Computed values

crystal & symmetry & system & method & near-Fermi-level density of states (DOS, window half-width ≈ 0.2 eV) [states/eV per atom] \\
\hline
Hf$_{4}$Rh$_{3}$Ru & I4/mmm, no. 139 & (100) surface plane, d$_{slab}$ = 4.5 Å & GGA-PBEsol & 0.675 \\